Computed values

With AMSET without the carriers' screening of phonons (r²SCAN's bands fitted to HSE06's, with spin-orbit coupling), we obtain for Ag2SiTe3 (Cc) (temperature: 600, bands: hse06, carriers: holes, doping: 19) an inverse hole lifetime due to polar phonons in the impurity-free crystal at 600 K of 63.1 per ps and an AMSET thermopower at 600 K for 10¹⁹ cm⁻³ hole doping of 346 μV K⁻¹.